Compound	System	Method	Remark	¹⁷O NMR quadrupolar coupling parameter C_Q [MHz]
a-InGaZnO₄ at a low density of 5.24 g/cm³	O atom (bonded to 1 In and 2 Ga; 2.69 Å from the defect) at an O vacancy (charge 0; the missing O was bonded to 2 Ga and 1 Zn; nearest metals Ga at 1.6 Å, Ga at 1.7 Å, Zn at 2.6 Å, Ga at 3.3 Å and Zn at 3.5 Å)	HSE06 on r²SCAN geometries	such values missed their lab check; a learned potential made the glass	6.23